Calculated properties

We ran CHGNet 0.3.0 (machine-learned potential) on A15 V3Pt [Pm-3n, No. 223] (-0.75% uniaxial strain along [110]) (remark: without LO-TO splitting) and found that its highest Γ-point phonon frequency is 181 1/cm.

We ran PET-OMAD-S (machine-learned potential) on InHCl [I4/mmm] (at 2 GPa) (remark: without LO-TO splitting) and found that its highest Γ-point phonon frequency is 4041 1/cm.